First-principles data

Hf5In (space group P-62m), Zr substituting for Hf (next to 10 Hf and 2 In), 1 in 30; BEEF-vdW; DOS near E_F (about ±0.4 eV): 0.839 states/eV per atom
InGa2Al5As8 (space group No. 8), boron dopant on an aluminum site (BAl) (site 1 of 5), 1 in 10; HSE; computed largest E_g near the Fermi energy: 1.438 eV; computed gap between the highest occupied and lowest unoccupied levels: 1.438 eV